First-principles data

r²SCAN gives ordered Sn0.75Ge0.25Te in P3m1 (remark: doubtful: it includes the strain energy of another functional's geometry) a mixing enthalpy with respect to P3m1 GeTe and P3m1 SnTe of 5.529 meV atom⁻¹.